[PBEsol ΔSCF on r2SCAN+rVV10 geometries] clean Ge(100)-p(2×2) with buckled dimers, surface Ge atom (bonded to 3 Ge, and to N of the adsorbate; 0.5 Å below the adsorbate-free surface's top heavy atom; one of 3 alike) beside the adsorbed product of the step Sn(NMe2)4 → Sn(NMe2)3* + NMe2*, at a coverage of 0.78/nm² (remark: its lab check passed, but had no case like this; a 3p hole stands in for the 3d one; the product may have lower forms): EB(Ge 3d5/2) (adsorbate-free surface E_vac = 0, calibrated to one experimental line) = 34.13 eV, germanium 3d5/2 core-electron binding energy shift (ΔCEBE) from the same level in the substrate = 0.30 eV
[PBEsol ΔSCF on r2SCAN+rVV10 geometries] (100)-oriented Si0.5Ge0.5 with a bare surface (tilted dimers, p(2×2) superstructure), surface Ge atom (bonded to 2 Ge and Si, and to W of the adsorbate; 0.5 Å below the adsorbate-free surface's top heavy atom) beside reacted WF6 (split into F5W (on Ge and Si) and F (on Si)), at a coverage of 0.82/nm² (remark: its lab check passed, but had no case like this; one random arrangement of the alloy; a 3p hole stands in for the 3d one; other products may be lower; less sure, as electrons probably drifted into a level that the hole pulls down): EB(Ge 3d5/2) (adsorbate-free surface E_vac = 0, calibrated to one experimental line) = 34.08 eV, germanium 3d5/2 core-electron binding energy shift (ΔCEBE) from the same level in the substrate = 0.15 eV
[PBEsol ΔSCF on r2SCAN+rVV10 geometries] low-cristobalite SiO2 (101) facet terminated by single silanols at 4.9/nm², Ge atom (in C8H24GeO2SbSi2; bonded to 2 O and Sb, and to O of the surface) of the adsorbed product of the step O-Ge(OMe)3* + Sb(SiMe3)3 → O-Ge(OMe)2(Sb(SiMe3)2)* + SiMe3(OMe) (earlier: Ge(OMe)4 binds at O-H and loses OMe as MeOH), at a coverage of 0.61/nm² (remark: its lab check passed, but had no case like this; a 3p hole stands in for the 3d one; the product may have lower forms; less sure, as electrons probably drifted into a level that the hole pulls down): EB(Ge 3d5/2) (adsorbate-free surface E_vac = 0, calibrated to one experimental line) = 36.88 eV